When a Ga atom (bonded to 4 O; to 5 O without the defect; 2.17 Å from the defect) at an O vacancy holding two H (charge +2; as one H on metal and a hydroxyl; the missing O was bonded to 4 Ga; nearest metals Ga at 1.8 Å, Ga at 2.0 Å, Ga at 2.2 Å, Ga at 2.2 Å and Ga at 3.3 Å) in amorphous oxide of In and Ga in the atomic ratio 1:2 is calculated with r2SCAN (remark: such values missed their lab check; a learned potential made the glass), the quadrupole coupling C_Q of ⁷¹Ga is 15.7 MHz and the field-gradient asymmetry η is 0.30.
When a Ga atom (bonded to 5 O; 3.64 Å from the defect) at an O vacancy (charge 0; the missing O was bonded to 1 In and 2 Zn; nearest metals Zn at 1.4 Å, In at 1.7 Å, Zn at 1.8 Å, In at 3.2 Å and Zn at 3.5 Å) in amorphous InGaZnO4 (cooled at 270 K/ps) is calculated with r2SCAN (remark: such values missed their lab check; a learned potential made the glass; the structure isn't a minimum in HSE06), the quadrupole coupling C_Q of ⁷¹Ga is 26.5 MHz and the field-gradient asymmetry η is 0.17.
We ran r2SCAN on a Ga atom (bonded to 4 O at 1.76 to 1.88 Å) in amorphous In-Ga-Zn oxide (In:Ga:Zn = 2:1:1) (defect-free, quenched sample 7) (remark: such values missed their lab check; a learned potential made the glass) and found that its quadrupole coupling C_Q of ⁷¹Ga is -22.7 MHz and its field-gradient asymmetry η is 0.42.
When a Ga atom (bonded to 4 O at 1.80 to 1.86 Å) in a-In–Ga–Zn–O with cation ratio In:Ga:Zn = 5:1:3 (defect-free, melt-quenched sample 2) is calculated with r2SCAN with semicore states (remark: such values missed their lab check; a learned potential made the glass), the quadrupole coupling C_Q of ⁷¹Ga is 14.1 MHz.
We ran HSE06 on r2SCAN geometries on a Ga atom (bonded to 4 O; 3.93 Å from the defect) at interstitial H (charge +1; as a hydroxyl; nearest metals In at 2.5 Å, Zn at 2.5 Å, Zn at 2.5 Å, Ga at 2.9 Å and In at 3.2 Å) in a-In–Ga–Zn–O with cation ratio In:Ga:Zn = 1:1:2 (remark: such values missed their lab check; a learned potential made the glass) and found that its quadrupole coupling C_Q of ⁷¹Ga is 13.4 MHz.
When a Ga atom (bonded to 5 O; 3.85 Å from the defect) at an O vacancy holding one H (charge -1; as H on metal; the missing O was bonded to 2 Ga and 2 Zn; nearest metals Ga at 1.1 Å, Ga at 1.7 Å, Zn at 2.5 Å, Ga at 3.2 Å and Zn at 3.4 Å) in amorphous Ga-Zn oxide (Ga:Zn = 2:1) is calculated with r2SCAN (remark: such values missed their lab check; a learned potential made the glass; metals trap two of the electrons, and in HSE06 such forms are almost never as stable as charge +1; includes a lasting rearrangement of the glass; the sign means little, as η is near 1), the quadrupole coupling C_Q of ⁷¹Ga is -6.1 MHz and the field-gradient asymmetry η is 0.99.
We ran HSE06 on r2SCAN geometries on a Ga atom (bonded to 5 O at 1.84 to 2.00 Å) in amorphous oxide of In and Ga in the atomic ratio 2:1 (defect-free, melt-quenched sample 2) (remark: such values missed their lab check; a learned potential made the glass) and found that its quadrupole coupling C_Q of ⁷¹Ga is 10.2 MHz.
When a Ga atom (with a share of the trapped electrons; neighbours O at 1.88, 1.92 and 2.00 Å; nearest metal In at 2.82 Å; 1.39 Å from the defect) at an O vacancy (charge 0; the missing O was bonded to 1 In, 1 Ga and 1 Zn; nearest metals Ga at 1.4 Å, In at 1.8 Å, Zn at 2.5 Å, In at 3.5 Å and In at 3.5 Å) in amorphous In-Ga-Zn oxide (In:Ga:Zn = 1:1:4) is calculated with LAK on r2SCAN geometries (remark: such values missed their lab check; a learned potential made the glass), the quadrupole coupling C_Q of ⁷¹Ga is 22.0 MHz and the field-gradient asymmetry η is 0.47.
We ran r2SCAN on a Ga atom (bonded to 4 O; 3.16 Å from the defect) at an O vacancy (charge +2; the missing O was bonded to 2 In and 1 Ga; nearest metals In at 2.1 Å, In at 2.7 Å, Ga at 3.0 Å, Ga at 3.1 Å and Ga at 3.2 Å) in amorphous oxide of In and Ga in the atomic ratio 1:1 (remark: such values missed their lab check; a learned potential made the glass; includes a lasting rearrangement of the glass) and found that its quadrupole coupling C_Q of ⁷¹Ga is 12.4 MHz and its field-gradient asymmetry η is 0.65.
When a Ga atom (with a share of the trapped electrons; neighbours O at 1.85, 1.85 and 1.86 Å; nearest metal In at 2.67 Å; 1.6 Å from the defect) at an O vacancy (charge 0; the missing O was bonded to 2 In, 1 Ga and 1 Zn; nearest metals In at 1.4 Å, Ga at 1.6 Å, In at 2.5 Å, Zn at 2.6 Å and Ga at 3.7 Å) in a-In–Ga–Zn–O with cation ratio In:Ga:Zn = 1:3:2 is calculated with HSE06 on r2SCAN geometries (remark: such values missed their lab check; a learned potential made the glass), the quadrupole coupling C_Q of ⁷¹Ga is 9.1 MHz and the field-gradient asymmetry η is 0.42.
We ran LAK on r2SCAN geometries on a Ga atom (bonded to 5 O; 3.69 Å from the defect) at interstitial H (charge -1; as H on metal; nearest metals Ga at 1.6 Å, Ga at 2.8 Å, Ga at 2.9 Å, Ga at 3.0 Å and Ga at 3.2 Å) in amorphous Ga2O3 (a-Ga2O3) (remark: such values missed their lab check; a learned potential made the glass; usually not the lowest form at this charge) and found that its quadrupole coupling C_Q of ⁷¹Ga is -9.8 MHz.
When a Ga atom (bonded to 4 O; 3.79 Å from the defect) at an O vacancy (charge 0; the missing O was bonded to 3 Ga; nearest metals Ga at 1.5 Å, Ga at 1.8 Å, Ga at 2.1 Å, Ga at 3.2 Å and Ga at 3.5 Å) in amorphous oxide of In and Ga in the atomic ratio 1:5 is calculated with r2SCAN (remark: such values missed their lab check; a learned potential made the glass; the sign means little, as η is near 1), the quadrupole coupling C_Q of ⁷¹Ga is 7.5 MHz and the field-gradient asymmetry η is 1.
We ran r2SCAN with semicore states on a Ga atom (bonded to 5 O at 1.90 to 2.01 Å) in amorphous In-Ga-Zn oxide (In:Ga:Zn = 1:2:1) (defect-free, quenched sample 1) (remark: such values missed their lab check; a learned potential made the glass) and found that its quadrupole coupling C_Q of ⁷¹Ga is 15.6 MHz.
When a Ga atom (bonded to 4 O; 3.71 Å from the defect) at interstitial H (charge -1; as H on metal; nearest metals Ga at 1.8 Å, In at 2.0 Å, Ga at 2.8 Å, Ga at 3.0 Å and Ga at 3.2 Å) in a-In–Ga–Zn–O with cation ratio In:Ga:Zn = 2:3:1 is calculated with r2SCAN (remark: such values missed their lab check; a learned potential made the glass; usually not the lowest form at this charge), the quadrupole coupling C_Q of ⁷¹Ga is 13.4 MHz and the field-gradient asymmetry η is 0.74.
We ran r2SCAN on a Ga atom (bonded to 4 O; 3.44 Å from the defect) at an O vacancy holding one H (charge -1; as H on metal; the missing O was bonded to 2 Ga and 2 Zn; nearest metals Zn at 1.9 Å, Ga at 2.1 Å, Ga at 2.1 Å, Zn at 2.2 Å and Zn at 3.2 Å) in amorphous oxide of Ga and Zn in the atomic ratio 1:1 (remark: such values missed their lab check; a learned potential made the glass; metals trap two of the electrons, and in HSE06 such forms are almost never as stable as charge +1) and found that its quadrupole coupling C_Q of ⁷¹Ga is 16.0 MHz and its field-gradient asymmetry η is 0.51.
When a Ga atom (bonded to 5 O; 2.67 Å from the defect) at interstitial H (charge -1; as a hydroxyl; nearest metals Ga at 2.4 Å, Ga at 2.5 Å, In at 2.6 Å, Ga at 2.7 Å and In at 2.9 Å) in a-In–Ga–Zn–O with cation ratio In:Ga:Zn = 1:4:1 is calculated with r2SCAN (remark: such values missed their lab check; a learned potential made the glass; metals trap two of the electrons, and in HSE06 such forms are almost never as stable as charge +1; includes a lasting rearrangement of the glass), the quadrupole coupling C_Q of ⁷¹Ga is 24.2 MHz and the field-gradient asymmetry η is 0.84.